With HSE06-D3(BJ)//r²SCAN+rVV10, we obtain for the reaction Cl* + SiMe3(NMe2) → NMe2* + SiMe3Cl (SiMe3(NMe2) = (dimethylamino)trimethylsilane) on Cl-terminated α-cristobalite SiO₂(101) (4.9 Cl/nm²) (surface cell area 1.63 nm²) (remark: not checked against measurements) a reaction energy with the products still adsorbed, referenced to the separated reactants of -0.72 eV, an E(separated products) − E(separated reactants) of -0.40 eV, a reaction energy from the separated reactants to the separated products, with the surface annealed of -0.50 eV and a desorption energy of the gaseous by-product of 0.31 eV.
With LAK ΔSCF on r²SCAN geometries, we obtain for an O atom (neighbours Ga at 1.90 Å (which has 4 O), Ga at 1.91 Å (4 O), Zn at 2.11 Å (5 O), In at 2.27 Å (5 O)) in melt-quenched amorphous InGaZnO₄ (quench rate 270 K/ps) (pristine, quenched model 7) (remark: not checked against measurements; a learned potential made the glass) an oxygen 1s core-level binding energy minus its mean value in the film without defects of 0.44 eV.